DFT results

* Ba1 Bi1 Cd1 P1 Sr1(010) surface in Cmc21, 17.0 Å thick film: LDA (remark: doubtful: it includes the strain energy of another functional's geometry) surface formation energy 0.90 J m-2